Calculations on substitutional nitrogen on the carbon site in Zr2CSn MAX phase in #194 (1-in-8 replacement) with DFT-PBE (remark: doubtful) yield a ΔE_sub of -1.37 eV.

With DFT-PBEsol, we obtain for K substituting for Sr in β-SrSi2 in I41/amd (1 in 10) a ΔE_sub of 1.90 eV.

With r2SCAN+rVV10, we obtain for substitutional germanium on the arsenic site in zinc blende AlAs in #216 (1-in-27 replacement) (remark: doubtful: it includes the strain energy of another functional's geometry) a ΔE_sub of 2.26 eV.

With DFT-PBEsol, we obtain for substitutional silicon on the antimony site (next to 1 Al and 3 Ga) in Al2GaSb3 in #156 (1-in-12 replacement) a ΔE_sub of 0.88 eV.

Calculations on substitutional phosphorus on the sulfur site (next to 1 Nb and 2 W) in MoWNb2S8 in #25 (1-in-16 replacement) with DFT (LDA) (remark: doubtful: it includes the strain energy of another functional's geometry) yield a ΔE_sub of 2.11 eV.

Calculations on In substituting for Si (site 4 of 5) in GeSi5N8 in Pm (1 in 10) with DFT (LDA) (remark: doubtful: it includes the strain energy of another functional's geometry) yield a ΔE_sub of 6.50 eV.

With PBE+D3(BJ), we obtain for Sn substituting for Cd (site 2 of 2) in MgCd2Zn3O6 in Cm (1 in 6) (remark: doubtful: it includes the strain energy of another functional's geometry) a ΔE_sub of -0.05 eV.

Calculations on Co substituting for Fe in rhombohedral BiFeO3 in R3c (1 in 6) with DFT-PBE (remark: doubtful) yield a ΔE_sub of 1.24 eV.

Calculations on Hg substituting for Ag in AgAlSe2 in I212121 (under -1.5% of biaxial strain in the (100) plane, 1 in 8) with DFT-PBE yield a ΔE_sub of 1.01 eV.

With DFT-PBE, we obtain for substitutional phosphorus on the carbon site in W3Ta2CN4 in #187 (1-in-4 replacement) (remark: doubtful: it includes the strain energy of another functional's geometry) a ΔE_sub of 1.47 eV.

With PET-OMat-S (machine-learned potential), we obtain for substitutional tellurium on the antimony site (next to 4 Ga) in Ga3In3As4Sb2 in #156 (1-in-6 replacement) a ΔE_sub of -0.15 eV.

Calculations on substitutional phosphorus on the sulfur site in Zr2CS MAX phase in #194 (1-in-8 replacement) with PET-OMat-S (machine-learned potential) yield a ΔE_sub of 0.88 eV.

Calculations on substitutional vanadium on the titanium site in ordered Hf0.5Ti0.5C in #123 (1-in-8 replacement) with MACE-MPA-0 (machine-learned potential) yield a ΔE_sub of 1.17 eV.

Calculations on substitutional bismuth on the tin site in ordered Sn0.25Si0.75 in #115 (1-in-8 replacement) with TPSS (remark: doubtful: it includes the strain energy of another functional's geometry) yield a ΔE_sub of 1.17 eV.

Calculations on Fe substituting for Pt in PtNiCu6 in P4/mmm (1 in 4) with PET-OMat-S (machine-learned potential) yield a ΔE_sub of 1.27 eV.

With DFT (LDA), we obtain for substitutional sulfur on the selenium site (site 1 of 2) in gamma-InSe in #160 (1-in-14 replacement) (remark: doubtful: it includes the strain energy of another functional's geometry) a ΔE_sub of -0.26 eV.

Calculations on As substituting for Si (site 1 of 8) in Ti7PtSi8 in Pm (1 in 16) with PET-OMAD-S (machine-learned potential) yield a ΔE_sub of 0.49 eV.

With DFT-PBEsol, we obtain for substitutional lithium on the zinc site (site 2 of 3) in ordered Mg0.25Zn0.75O in #156 (-2% biaxial strain in the (0001) plane, 1/12 doping) a ΔE_sub of 0.43 eV.

With DFT-PBE, we obtain for substitutional gallium on the aluminum site in Al3Co in #221 (1-in-24 replacement) (remark: doubtful: it includes the strain energy of another functional's geometry) a ΔE_sub of 0.32 eV.

With SevenNet-l3i5 (machine-learned potential), we obtain for substitutional nitrogen on the oxygen site in α-SnO (1-in-16 replacement) (remark: doubtful: it includes the strain energy of another functional's geometry) a ΔE_sub of 3.41 eV.

Calculations on substitutional tin on the gallium site in ordered Ga0.25Al0.75N in #111 (-3% biaxial strain in the (001) plane, 1/4 doping) with DFT-PBEsol yield a ΔE_sub of 3.54 eV.

With WC, we obtain for substitutional aluminum on the boron site in LaB6 in #221 (1-in-24 replacement) (remark: doubtful: it includes the strain energy of another functional's geometry) a ΔE_sub of 3.69 eV.

With DFT-PBE, we obtain for O substituting for N (4-fold site) in AlB2N3 in Imm2 (1 in 15) a ΔE_sub of 0.06 eV.

Calculations on substitutional fluorine on the oxygen site in 2H delafossite AlAgO2 (1-in-16 replacement) with DFT-PBEsol yield a ΔE_sub of 0.76 eV.